Simulation summary

the NiPt2Fe (100) surface (space group I-4m2, #119) (3.7 Å film) was studied in PBEsol+DMFT, where its calculated energy band gap equals 0.00 eV.
Within GGA-PBEsol, the OsSr2H6 (110) surface (space group Fm-3m, #225) (8.0 Å film) is found to have a calculated energy band gap of 1.64 eV.
AlW4Ta5 (space group P4/mmm, #123) was studied in HSE, where its calculated energy band gap equals 0.00 eV.
the CoSe2 (001) surface (space group C2/m, #12) (8.0 Å film) was studied in r²SCAN, where its calculated energy band gap equals 0.00 eV. In the lab, bulk CoSe2 (phase not stated) shows a band gap of 0 eV (a metal, no gap).
Sc3ZnN (space group R-3c) was studied in HSE, where its calculated energy band gap equals 0.00 eV.
Cu2SbTe3 (space group Cc, #9) was studied in mBEEF, where its calculated energy band gap equals 0.00 eV.
Within HSE, the (11-20) surface of Ba3Se2Po (space group P-3m1) (9.5 Å film) is found to have a calculated energy band gap of 2.37 eV.
ordered Cd0.25Hg0.75S (space group Amm2, #38) was studied in LDA, where its calculated energy band gap equals 0.00 eV.
the CoPTe (010) surface (space group P21/c, #14) (5.8 Å film) was studied in PBEsol+DMFT, where its calculated energy band gap equals 0.00 eV.
Within HSE, the AlGaBaTe4 (100) surface (space group P4/nbm, #125) (16.8 Å film) is found to have a calculated energy band gap of 2.07 eV.
Sc2TlInSe4 (space group P2/m) was studied in GGA-PBEsol (remark: doubtful: the gap is so narrow that the bands may be crossed or inverted), where its calculated energy band gap equals 0.04 eV.
Zn2SnCaO4 (space group Pmm2, #25) was studied in PBEsol0, where its calculated energy band gap equals 2.81 eV.
Sn3GeSi2 (space group Cm, #8) was studied in r²SCAN, where its calculated energy band gap equals 0.00 eV.
A film with its surfaces parallel to the (110) planes of Y2MgCa (about 8 Å thick (on the ordered crystal's own axes), with Sr for the outermost Ca) was studied in EV93, where its calculated energy band gap equals 0.00 eV.
Within LDA, the NiCrN2 (110) surface (space group I-42d, #122) (7.6 Å film) is found to have a calculated energy band gap of 0.00 eV.
Within HSE, the In4Ag (100) surface (space group I4/m, #87) (3.4 Å film) is found to have a calculated energy band gap of 0.00 eV.
Within LDA, the HfCu2Tl2S4 (010) surface (space group C2/m, #12) (5.6 Å film) is found to have a calculated energy band gap of 1.03 eV.
Within HSE, NiSe2 (space group I41/amd) is found to have a calculated energy band gap of 0.00 eV.
Ti3Si2 (space group P4/mbm, #127) was studied in LDA, where its calculated energy band gap equals 0.00 eV.
A film with its surfaces parallel to the (110) planes of PtRu3GeSi3 (about 11 Å thick, with V for the outermost Si) was studied in EV93, where its calculated energy band gap equals 0.00 eV.
The (100) surface of Ga2BAs2Sb (space group Imm2) (9.7 Å film) was studied in HSE, where its calculated energy band gap equals 1.40 eV.
Within GGA-PBEsol, the Tl2Li3Br5 (010) surface (space group C2/m, #12) (6.3 Å film) is found to have a calculated energy band gap of 3.09 eV.
Within HISS, an ultrathin sheet of ordered Sn0.5Ge0.5Se (space group P21/m, #11) (1 layer) is found to have a calculated energy band gap of 1.84 eV.
Within HSE03, the IrTi2Ge2 (100) surface (space group P4/mnc, #128) (9.6 Å film) is found to have a calculated energy band gap of 0.00 eV.
Within HSE, the CuScSe2 (11-20) surface (space group P3m1, #156) (3.9 Å film) is found to have a calculated energy band gap of 2.40 eV.
Within HSE, the Ga3RuZr2 (10-10) surface (space group P63/mmc, #194) (9.0 Å film) is found to have a calculated energy band gap of 0.00 eV.
Within PBEsol+DMFT, a (001) film of Fe2PdNi6 (about 7 Å thick (on the ordered crystal's own axes)) is found to have a calculated energy band gap of 0.00 eV.
the CuAgLa2 (010) surface (space group Pmn21, #31) (15.0 Å film) was studied in r²SCAN, where its calculated energy band gap equals 0.00 eV.
Within r2SCAN+D4, the (11-20) surface of BaMgAu2Al2 (space group P-3m1) (4.5 Å film) is found to have a calculated energy band gap of 0.00 eV.
Within HSE12s, the (001) surface of Ti2NbIn (space group Cmcm) (9.4 Å film) is found to have a calculated energy band gap of 0.00 eV.
ZnVO3 (space group Cmcm) was studied in DD-PBE0, where its calculated energy band gap equals 4.10 eV.
Within r²SCAN, CoLa2SrBaTe2O12 (space group R3, #146) is found to have a calculated energy band gap of 1.65 eV.